DFT results

Task: estimate the PBEsol on r2SCAN+rVV10 geometries result for an unsupported (001) nanosheet comprising 6 cationic layers of orthorhombic Pca21-Hf0.5Zr0.5O2 (polar axis c, Hf and Zr in alternate planes, 1×2 cell, with 2 × (OH⁻ added on the positive face and H⁺ added on the negative face), doped with 1 Ba for Hf and 1 O vacancy per 53 Å² cell, dopants in the outermost cation layer at the polarization's positive face) (remark: not checked against measurements; includes a lasting rearrangement of the host).
Answer: solution energy (taking up rock-salt BaO and giving off monoclinic HfO2) -1.811 eV per Ba